First-principles data

[r2SCAN] Ge₅MgO₁₄Sr₃ (space group P321, no. 150): V/N = 13 Å3/atom
[r2SCAN] S₁₆Ta₂₄Tl₃ (space group P2, no. 3): V/N = 20 Å3/atom
[r2SCAN] ordered BTe₀.₅Se₀.₅ (space group R3m, no. 160): V/N = 19 Å3/atom
[r2SCAN] AsB₂P (space group I4̄2d, no. 122): V/N = 13 Å3/atom
[r2SCAN] C₉NTi₁₀ (space group P4/m, no. 83): V/N = 10 Å3/atom
[HSEsol] BeMg₂₀SSe₂₀ (space group P1, no. 1): V/N = 25 Å3/atom
[r2SCAN] BiHf₄N₃Pb (space group P3m1, no. 156): V/N = 17 Å3/atom
[r2SCAN] BaBi₂Ca₅O₆SiSr (space group Amm2, no. 38): V/N = 20 Å3/atom
[r2SCAN+rVV10] Cu₃HgISe₄₈Ti₂₄ (space group Pm, no. 6): V/N = 24 Å3/atom
[r2SCAN] ZnZr₃ (space group Pm3̄n, no. 223): V/N = 21 Å3/atom
[HSE06] BiO₃Rh (space group Pnma, no. 62): V/N = 12 Å3/atom
[r2SCAN] N₁₆Ta₃W₈ (space group P3̄m1, no. 164), nonmagnetic calculation: V/N = 11 Å3/atom
[r2SCAN] C₃HfNb₃ (space group I4₁32, no. 214): V/N = 13 Å3/atom
[r2SCAN+rVV10] Cs2Ta2Te3Se3 (space group P3m1): V/N = 34 Å3/atom
[HSE06] K₂O₄Ti (space group Cmcm, no. 63): V/N = 15 Å3/atom
[r2SCAN] As₂Ga₄O₉ (space group P2/m, no. 10): V/N = 12 Å3/atom
[r2SCAN] Al₂GeTi (space group I4̄m2, no. 119): V/N = 15 Å3/atom
[r2SCAN] BiNbO₅ (space group P1̄, no. 2): V/N = 13 Å3/atom
[r2SCAN] CrCo7As24 (space group R-3): V/N = 18 Å3/atom
[r2SCAN+rVV10] RaTe (space group P6₃/mmc, no. 194): V/N = 47 Å3/atom
[HSE06] Cs₂La₂NbO₁₄Ta₃ (space group Cmm2, no. 35): V/N = 16 Å3/atom
[r2SCAN] Al₂BeO₆Si (space group Pnma, no. 62): V/N = 8 Å3/atom
[r2SCAN] Co₈Ir₁₅Zn₉ (space group P3m1, no. 156): V/N = 13 Å3/atom
[r2SCAN+U] O₇SnV₂ (space group Pa3̄, no. 205): V/N = 17 Å3/atom